First-principles data

* atomic O adsorbed on Mo(110) precovered with 1.1 PhMe per nm², 1.75 nm² cell: rev-vdW-DF2 nearest-neighbour O_ads–Mo_surf distance 2.05 Å